Crystal; Space group; Case; Theory; Remark; Result
β-Si3N4(0001) with 6.0 NH2 and 6.0 NH per nm²; -; "gain peak (mostly the twist of NH2 bonded to two Si) in the infrared difference spectrum (after less before, reacting groups only, field normal to the surface, 20 cm-1 line width) of the step N-MoF5* + NH3 → N-MoF4(NH2)* + HF (earlier: MoF6 binds at N-H and loses F as HF; one surface proton had also moved), 1.5 nm² cell"; r²SCAN+rVV10; "such values missed their lab check in r2SCAN+rVV10; the product may have lower forms"; harmonic wavenumber 1133 cm-1
diamond-cubic Ge; Fd-3m; B on Ge's site next to interstitial F, at the measured lattice, charge 0, Cs symmetry, local vibrational mode: the 2nd highest of 4, an asymmetric Ge-B-Ge stretch; PBEsol; -; harmonic wavenumber (64-site cell, one k-point) 579 cm-1